DFT results

[rev-vdW-DF2] CN2OSe2 (space group P212121, #19): threshold energy for strong absorption (10 per micrometer) = 1.658 eV, reflectance at 589 nm = 34.72 %, index of refraction at 589 nm = 2.196, imaginary refractive index (589 nm) = 1.800, index of refraction at 193 nm = 1.901, imaginary refractive index (193 nm) = 0.890
[DFT-r2SCAN] GaIn4P3As2 (space group Imm2, #44): threshold energy for strong absorption (10 per micrometer) = 2.127 eV, reflectance at 589 nm = 34.84 %, index of refraction at 589 nm = 3.825, imaginary refractive index (589 nm) = 0.447, index of refraction at 193 nm = 1.345, imaginary refractive index (193 nm) = 2.552
[rVV10] SrPbPI (space group Pmm2), on the lattice of SrPbPBr: threshold energy for strong absorption (10 per micrometer) = 1.591 eV, reflectance at 589 nm = 30.93 %, index of refraction at 589 nm = 3.254, imaginary refractive index (589 nm) = 0.864, index of refraction at 193 nm = 1.150, imaginary refractive index (193 nm) = 1.436
[DFT-r2SCAN] BaLi4Sb2 (space group R-3m), +6.75% shear strain between [0001] and [11-20]: threshold energy for strong absorption (10 per micrometer) = 1.878 eV, reflectance at 589 nm = 36.28 %, index of refraction at 589 nm = 3.727, imaginary refractive index (589 nm) = 1.026, index of refraction at 193 nm = 0.948, imaginary refractive index (193 nm) = 1.889
[RS-DDH] cubic HfPbO3: threshold energy for strong absorption (10 per micrometer) = 4.242 eV, reflectance at 589 nm = 17.34 %, index of refraction at 589 nm = 2.427, imaginary refractive index (589 nm) = 0.000, index of refraction at 193 nm = 2.621, imaginary refractive index (193 nm) = 1.302
[mBEEF] As2O3 (space group P63mc, #186), P = 12 GPa: threshold energy for strong absorption (10 per micrometer) = 2.858 eV, reflectance at 589 nm = 26.97 %, index of refraction at 589 nm = 3.151, imaginary refractive index (589 nm) = 0.168, index of refraction at 193 nm = 2.250, imaginary refractive index (193 nm) = 2.090 [experimental value: As2O3 (claudetite) at ambient pressure: refractive index 1.92 (at 589 nm, anisotropic crystal)]
[TASK] Al2MgGeO6 (space group R-3, #148): threshold energy for strong absorption (10 per micrometer) = 7.535 eV, reflectance at 589 nm = 5.604 %, index of refraction at 589 nm = 1.620, imaginary refractive index (589 nm) = 0.000, index of refraction at 193 nm = 1.777, imaginary refractive index (193 nm) = 0.000
[evGW0@r2SCAN] Sr3BaO8 (space group Pmm2, #25), under +3.38% shear between [001] and [100]: threshold energy for strong absorption (10 per micrometer) = 7.202 eV, reflectance at 589 nm = 5.266 %, index of refraction at 589 nm = 1.596, imaginary refractive index (589 nm) = 0.000, index of refraction at 193 nm = 1.790, imaginary refractive index (193 nm) = 0.124
[DFT-r2SCAN] HfAg2SSe2 (space group C2/m, #12): threshold energy for strong absorption (10 per micrometer) = 2.057 eV, reflectance at 589 nm = 31.88 %, index of refraction at 589 nm = 3.514, imaginary refractive index (589 nm) = 0.507, index of refraction at 193 nm = 1.999, imaginary refractive index (193 nm) = 1.537
[DFT-r2SCAN] Sc2O3 (space group P63mc), at 12 GPa: threshold energy for strong absorption (10 per micrometer) = 2.942 eV, reflectance at 589 nm = 17.88 %, index of refraction at 589 nm = 2.465, imaginary refractive index (589 nm) = 0.001, index of refraction at 193 nm = 2.794, imaginary refractive index (193 nm) = 1.115 [experimental value: Sc2O3 (cubic, Ia-3) at ambient pressure: refractive index 1.9943 (at 589 nm)]
[HSEsol] YSeH (space group P-6m2, #187): threshold energy for strong absorption (10 per micrometer) = 3.590 eV, reflectance at 589 nm = 24.47 %, index of refraction at 589 nm = 2.958, imaginary refractive index (589 nm) = 0.000, index of refraction at 193 nm = 2.153, imaginary refractive index (193 nm) = 2.477
[DFT-HSE06] B5AlN4As2 (space group R3), on the lattice of B5AlN4P2: threshold energy for strong absorption (10 per micrometer) = 3.889 eV, reflectance at 589 nm = 20.73 %, index of refraction at 589 nm = 2.672, imaginary refractive index (589 nm) = 0.000, index of refraction at 193 nm = 2.859, imaginary refractive index (193 nm) = 1.461
[DFT-PBEsol] AgSbS2 (space group Pnma, #62), P = 3 GPa: threshold energy for strong absorption (10 per micrometer) = 1.603 eV, reflectance at 589 nm = 46.82 %, index of refraction at 589 nm = 4.657, imaginary refractive index (589 nm) = 1.740, index of refraction at 193 nm = 1.691, imaginary refractive index (193 nm) = 2.027
[DFT-PBEsol] AlCu2BS4 (space group Aem2, #39): threshold energy for strong absorption (10 per micrometer) = 2.330 eV, reflectance at 589 nm = 31.71 %, index of refraction at 589 nm = 3.567, imaginary refractive index (589 nm) = 0.192, index of refraction at 193 nm = 2.747, imaginary refractive index (193 nm) = 2.065
[r2SCAN+rVV10] MgB2GeO6 (space group R-3, #148): threshold energy for strong absorption (10 per micrometer) = 6.632 eV, reflectance at 589 nm = 7.808 %, index of refraction at 589 nm = 1.776, imaginary refractive index (589 nm) = 0.000, index of refraction at 193 nm = 2.097, imaginary refractive index (193 nm) = 0.100
[DFT-HSE06] Na4AlGaF10 (space group C2/m): threshold energy for strong absorption (10 per micrometer) = 9.268 eV, reflectance at 589 nm = 1.808 %, index of refraction at 589 nm = 1.311, imaginary refractive index (589 nm) = 0.000, index of refraction at 193 nm = 1.363, imaginary refractive index (193 nm) = 0.000
[DFT-HSE06] HgZn5S5Se (space group P3m1): threshold energy for strong absorption (10 per micrometer) = 4.048 eV, reflectance at 589 nm = 18.07 %, index of refraction at 589 nm = 2.478, imaginary refractive index (589 nm) = 0.015, index of refraction at 193 nm = 2.784, imaginary refractive index (193 nm) = 1.318
[GW (G0W0 from r2SCAN)] WMn3O6 (space group R-3, #148) (remark: not the ground state): threshold energy for strong absorption (10 per micrometer) = 2.535 eV, reflectance at 589 nm = 20.39 %, index of refraction at 589 nm = 2.647, imaginary refractive index (589 nm) = 0.000, index of refraction at 193 nm = 2.297, imaginary refractive index (193 nm) = 1.041
[DFT-PBEsol] ZnPd3O6 (space group Cmmm, #65), [010] axis strained by -1.5%, remaining dimensions unchanged: threshold energy for strong absorption (10 per micrometer) = 1.358 eV, reflectance at 589 nm = 47.40 %, index of refraction at 589 nm = 3.898, imaginary refractive index (589 nm) = 2.378, index of refraction at 193 nm = 1.467, imaginary refractive index (193 nm) = 1.637
[HLE16] InHgAsSe (space group R3m, #160) (remark: doubtful: so small a gap may close between the k-points): threshold energy for strong absorption (10 per micrometer) = 1.694 eV, reflectance at 589 nm = 31.14 %, index of refraction at 589 nm = 3.340, imaginary refractive index (589 nm) = 0.752, index of refraction at 193 nm = 1.390, imaginary refractive index (193 nm) = 1.410
[DFT-PBEsol] Pb2SnHf3O9 (space group Cmmm): threshold energy for strong absorption (10 per micrometer) = 3.079 eV, reflectance at 589 nm = 25.27 %, index of refraction at 589 nm = 3.021, imaginary refractive index (589 nm) = 0.049, imaginary refractive index (193 nm) = 2.130
[DFT-PBEsol] CdZn3O4 (space group R-3m), +2% biaxial strain in the (0001) plane, other dimensions held: threshold energy for strong absorption (10 per micrometer) = 2.349 eV, reflectance at 589 nm = 21.26 %, index of refraction at 589 nm = 2.652, imaginary refractive index (589 nm) = 0.365, index of refraction at 193 nm = 2.277, imaginary refractive index (193 nm) = 1.116
[DFT-HSE06] AlLaSe2 (space group Cm, #8), P = 6 GPa: threshold energy for strong absorption (10 per micrometer) = 1.551 eV, reflectance at 589 nm = 36.84 %, index of refraction at 589 nm = 3.909, imaginary refractive index (589 nm) = 0.811, index of refraction at 193 nm = 2.499, imaginary refractive index (193 nm) = 2.168
[RS-DDH] 2H-CuYO2: threshold energy for strong absorption (10 per micrometer) = 4.534 eV, reflectance at 589 nm = 11.87 %, index of refraction at 589 nm = 2.051, imaginary refractive index (589 nm) = 0.000, index of refraction at 193 nm = 1.897, imaginary refractive index (193 nm) = 0.617
[DFT-r2SCAN] Li2SrGeSe4 (space group I-42m), at 1 GPa: threshold energy for strong absorption (10 per micrometer) = 3.245 eV, reflectance at 589 nm = 19.92 %, index of refraction at 589 nm = 2.612, imaginary refractive index (589 nm) = 0.005, index of refraction at 193 nm = 2.035, imaginary refractive index (193 nm) = 1.887
[DFT-PBEsol] Cd8S6TeSe (space group Pm, #6): threshold energy for strong absorption (10 per micrometer) = 2.648 eV, reflectance at 589 nm = 22.09 %, index of refraction at 589 nm = 2.748, imaginary refractive index (589 nm) = 0.247, index of refraction at 193 nm = 2.198, imaginary refractive index (193 nm) = 1.846
[DFT-HSE06] AlLaSiO5 (space group C2/c, #15): threshold energy for strong absorption (10 per micrometer) = 7.490 eV, reflectance at 589 nm = 7.811 %, index of refraction at 589 nm = 1.776, imaginary refractive index (589 nm) = 0.000, index of refraction at 193 nm = 1.996, imaginary refractive index (193 nm) = 0.000
[DFT-r2SCAN] LiRbGeF6 (space group P312, #149), (11-20)-plane biaxial strain: +3%, cell clamped out of plane: threshold energy for strong absorption (10 per micrometer) = 7.913 eV, reflectance at 589 nm = 2.395 %, index of refraction at 589 nm = 1.366, imaginary refractive index (589 nm) = 0.000, index of refraction at 193 nm = 1.459, imaginary refractive index (193 nm) = 0.000
[r2SCAN+D3(BJ)] N (space group Immm): threshold energy for strong absorption (10 per micrometer) = 8.521 eV, reflectance at 589 nm = 2.996 %, index of refraction at 589 nm = 1.419, imaginary refractive index (589 nm) = 0.000, index of refraction at 193 nm = 1.562, imaginary refractive index (193 nm) = 0.000 [experimental value: N2 (solid): refractive index 1.22 (4 K)]
[DFT-r2SCAN] LiTiPtGa (space group F-43m): threshold energy for strong absorption (10 per micrometer) = 1.752 eV, reflectance at 589 nm = 63.30 %, index of refraction at 589 nm = 6.270, imaginary refractive index (589 nm) = 3.934, index of refraction at 193 nm = 1.208, imaginary refractive index (193 nm) = 2.855
[DFT-PBEsol] La2Ti2O5Se2 (space group I4/mmm), on the lattice of La2Hf2O5Se2: threshold energy for strong absorption (10 per micrometer) = 2.204 eV, reflectance at 589 nm = 27.91 %, index of refraction at 589 nm = 3.193, imaginary refractive index (589 nm) = 0.370, index of refraction at 193 nm = 2.054, imaginary refractive index (193 nm) = 1.434
[DFT-PBEsol] Cd2BeTe3 (space group Cmc21, #36), in the BeHg2Te3 lattice: threshold energy for strong absorption (10 per micrometer) = 2.505 eV, reflectance at 589 nm = 31.11 %, index of refraction at 589 nm = 3.508, imaginary refractive index (589 nm) = 0.213, index of refraction at 193 nm = 1.228, imaginary refractive index (193 nm) = 2.295